At the r2SCAN meta-GGA level, Ta2ReAu (P4/mmm) shows a volume of 17.0 Å³/atom. According to r2SCAN meta-GGA, Co15RuAl15B (Cm) has a net moment of 0.01 μB/atom. At the DFT (PBEsol) level, LaSc18Hf5N24 (I4/mmm) shows a shear modulus of 166 GPa and a Young's modulus of 400 GPa. According to derived from a search for surface states (r2SCAN), cadmium germanium nitride (CdGeN2) (I-42d) (remark: may differ on a face or cut of like energy) has a share of the crystal's semilocal gap that the face keeps of 87 %. According to r2SCAN meta-GGA, La3Lu3MoSn2 (P-62m) has a volume of 29.6 Å³/atom. According to r2SCAN meta-GGA, Y15Zr2N19 (P4/mmm) has a density of 5.61 g/cm³, an energy above competing phases of 56 meV/atom, a cohesive energy of 6.38 eV/atom and a states at Fermi level of 0.15 per eV per atom. According to r2SCAN meta-GGA, the (010) CsPr2Te2I3 surface (Cmcm) (against: GaAs) (remark: 4f levels left out) has a semilocal ionisation energy of 5.21 eV and a semilocal electron affinity of 2.98 eV. At the r2SCAN meta-GGA level, YV3O9 (C2/c) shows a density of 2.69 g/cm³, an energy above competing phases of 33 meV/atom and a cohesive energy of 6.18 eV/atom. At the DFT-LDA level, pyrite-type CdS2 (Pa-3) shows a shear modulus of 27 GPa and a Young's modulus of 73 GPa. According to r2SCAN meta-GGA, Hf3NbSi4As4 (Pmma) has an energy of formation of -0.72 eV/atom. At the the study of a defect (r2SCAN, against HSE06's band edges) level, Li(i) in β-bismuth tetratitanate shows a defect's formation energy in mid-gap, under the growth that favours it of -0.57 eV and a mid-gap cost of interstitial Li from its element of -3.05 eV. According to r2SCAN meta-GGA, LaNi2Ga (Pmma) has a volume of 17.7 Å³/atom.